crystal; symmetry; case; theory; remark; result
Co2HfSi2; I4/mmm; +2.4% biaxial strain in the (001) plane; DFT-PBEsol; -; "density of states within about 0.2 eV of the Fermi energy 0.631 states/eV per atom; avg. in-plane stress (+ = tension) 7.087 GPa"
WZrS3Se; P3m1, No. 156; (0001) biaxial strain, ε = -1.2%; DFT (LDA); doubtful; density of states within about 0.2 eV of the Fermi energy 0.195 states/eV per atom
As3Se2S; P-3m1, No. 164; -; DFT (LDA); -; density of states within about 0.2 eV of the Fermi energy 0.549 states/eV per atom
Cu2Ga3Al3; P-4m2; at 10 GPa; DFT-PBE; -; density of states within about 0.2 eV of the Fermi energy 0.313 states/eV per atom
Cu3Au-type PtNi3; -; -; DFT (LDA); -; "density of states within about 0.2 eV of the Fermi energy 1.702 states/eV per atom; spin polarisation in the vicinity of the Fermi level -50.39 %; largest atomic spin magnetic moment 0.584 μB"
In3AlPSb3; R3m; -; DFT-PBEsol; -; density of states within about 0.2 eV of the Fermi energy 0.432 states/eV per atom
FeSi; F-43m; -; DFT-r2SCAN; -; "density of states within about 0.2 eV of the Fermi energy 0.927 states/eV per atom; mean magnitude of the group velocity on the Fermi surface 4.872 10⁵ m/s; spin polarisation in the vicinity of the Fermi level -48.03 %; largest atomic spin magnetic moment 2.476 μB"
La2BiNiO6; P4/mmm, No. 123; -; DFT-PBEsol; -; "density of states within about 0.2 eV of the Fermi energy 0.236 states/eV per atom; spin polarisation in the vicinity of the Fermi level 8.17 %"
PtZnSeTe; P4/mmm, No. 123; -2.4% uniaxial strain parallel to [110]; DFT-PBEsol; -; "density of states within about 0.2 eV of the Fermi energy 0.327 states/eV per atom; mean magnitude of the group velocity on the Fermi surface 9.878 10⁵ m/s; uniaxial stress σ (positive in tension) -5.566 GPa"
platinum dibismuthide; P-3m1, No. 164; -; DFT-PBE; -; "density of states within about 0.2 eV of the Fermi energy 0.628 states/eV per atom; mean magnitude of the group velocity on the Fermi surface 8.088 10⁵ m/s; total-energy difference E − E_P31m 18.61 meV/atom"
CaNi5; P6/mmm; -; DFT-PBE; -; "density of states within about 0.2 eV of the Fermi energy 1.197 states/eV per atom; spin polarisation in the vicinity of the Fermi level -54.53 %; largest atomic spin magnetic moment 0.498 μB"
Ti3WIrCu5; Amm2, No. 38; 8 GPa; BLYP; -; density of states within about 0.2 eV of the Fermi energy 0.785 states/eV per atom
Ca2SnPI3; P4/mmm, No. 123; -; rev-vdW-DF2; doubtful: the k-mesh, or the interpolation on it, may be too coarse; density of states within about 0.2 eV of the Fermi energy 0.069 states/eV per atom
δ-tungsten mononitride; -; (0001) biaxial strain, ε = -0.8%; DFT-r2SCAN; -; "density of states within about 0.2 eV of the Fermi energy 0.491 states/eV per atom; mean magnitude of the group velocity on the Fermi surface 7.356 10⁵ m/s"
GaC; P63/mmc, No. 194; -; rev-vdW-DF2; -; density of states within about 0.2 eV of the Fermi energy 0.382 states/eV per atom
Nb2TiRe; P2/m; +2.4% biaxial strain in the (001) plane; r2SCAN+D3(BJ); -; "density of states within about 0.2 eV of the Fermi energy 0.940 states/eV per atom; elastic strain energy 17.89 meV/atom; avg. in-plane stress (+ = tension) 7.056 GPa"